compound & theory & remark & relative stability of substitutional Fe (energy above the lowest-energy Fe state there) [eV] & energy of the Fe_Cu–v_Cu pair above the most favourable Fe configuration there [eV] \\
\hline
Fe diffusion in bulk fcc Cu & r2SCAN & this method missed its lab check & 0.00 & 1.14 \\